DFT results

| Formula | Space group | Method | Remark | Excess enthalpy over a mechanical mixture of Cm Ga2Al3BAs6 and Cm Ga2Al3BSb6 [meV atom⁻¹] |
|---|---|---|---|---|
| Al3As4BGa2Sb2 | Cm | B3LYP | doubtful: it includes the strain energy of another functional's geometry | 51.92 |
| Al3AsBGa2Sb5 | Cm | PBEsol | - | 9.618 |